DFT results

| formula | space group | functional | remark | ΔH_mix relative to TaNbC2 (P-6m2) and TaNbP2 (P-6m2) [meV atom⁻¹] |
|---|---|---|---|---|
| Ta3Nb3C4P2 | No. 155 | DFT-PBE | doubtful: the cell and its end members may not have kept one structure | 222.9 |